Simulation summary

crystal; symmetry; system; functional; result
La4Se7S; P1; -; r2SCAN+D4; "density 6.15 g/cm³; energy above competing phases 4 meV/atom"
InZn3AgS5; P1; Cu_i; the study of a defect (r2SCAN, against HSE06's band edges); "defect's formation energy in mid-gap, under the growth that favours it 1.09 eV; interstitial's formation energy in mid-gap, from its element 0.83 eV"
NiAg2F4(100) slab; P2_1/c; sites: 1; the study of adsorption in the RPA (on RPBE's orbitals and r2SCAN's structures); adsorption energy of CO in the RPA -0.17 eV
CdCuAgSiS4; Pc; -; r2SCAN; bulk modulus 71 GPa
GaMnV6; P4/mmm; -; r2SCAN; "mean surface energy of the equilibrium shape 2.25 J/m²; flatness of the equilibrium shape 1.06; elongation of the equilibrium shape 1; sphericity of the equilibrium shape 0.96; formation energy of a 5 nm particle 0.122 eV per atom"
Ni6AlTe2; I4mm; -; r2SCAN; bulk modulus 124 GPa
CoTbSi; P4/nmm; -; r2SCAN; "density 7.74 g/cm³; energy above competing phases -45 meV/atom; states at Fermi level 0.41 per eV per atom"
Ba4As3(100) slab; I-43d; -; r2SCAN; surface energy 0.33 J/m2